r²SCAN predicts that GaAl3N4 [P-43m, No. 215] (at 10 GPa) (remark: without LO-TO splitting) has a highest phonon wavenumber at q = 0 (without LO–TO splitting) of 763 1/cm.
PET-MAD-S 1.6 (machine-learned potential) gives Sc4BiTe4 [C2/m] (remark: without LO-TO splitting) a highest phonon wavenumber at q = 0 (without LO–TO splitting) of 213 1/cm.
PBEsol gives MgAg2Al2 [C2/m] (+3.6% biaxial strain in the (001) plane, other dimensions held) (remark: without LO-TO splitting) a highest phonon wavenumber at q = 0 (without LO–TO splitting) of 287 1/cm.
r²SCAN predicts that InAl3Ga2N6 [Cm, No. 8] (+1.5% biaxial strain in the (001) plane) (remark: without LO-TO splitting) has a highest phonon wavenumber at q = 0 (without LO–TO splitting) of 733 1/cm.